DFT results

zinc-blende InP (F-43m), interstitial Au by r2SCAN+rVV10 with HSE06 band edges (remark: a lower state may be missing) → most positive stable charge state 1 e, lowest stable charge state 0.00 e
CaF2 (Fm-3m), Sc on Ca's site by HSE06 (remark: this method missed its lab check) → most positive stable charge state 1 e
ZnInGaO4 (R3m), Zn-site La by r2SCAN with HSE06 band edges (remark: a further charge may be stable; this method missed its lab check) → most positive stable charge state 1 e, lowest stable charge state 0.00 e
3R-MoS2 (R3m), interstitial Cu by DD-RSH-CAM (remark: a lower state may be missing; this method missed its lab check) → most positive stable charge state 1 e, lowest stable charge state 0.00 e